Task: estimate the HSE06 on r2SCAN geometries result for an O atom (bonded to 2 In and 1 Zn; 2.62 Å from the defect) at interstitial H (charge +1; as a hydroxyl; nearest metals In at 2.6 Å, In at 2.6 Å, Ga at 2.8 Å, Zn at 3.4 Å and In at 3.5 Å) in amorphous InGaZnO4 of low density (4.75 g/cm³) (remark: such values missed their lab check; a learned potential made the glass).
Answer: ¹⁷O quadrupolar coupling constant C_Q 3.49 MHz